First-principles data

| formula | symmetry | functional | result |
|---|---|---|---|
| LiNi3SiB | P6/mmm, #191 | r2SCAN | E_form -0.39 eV per atom |
| LiEuBeF5 | P3 | r2SCAN | E_form -3.61 eV per atom |
| BiIrSe2S | Pnma | HSE06 | theoretical Eg^dir 1.43 eV |
| LiMnSe2 | R3m, #160 | r2SCAN | E_form -0.85 eV per atom |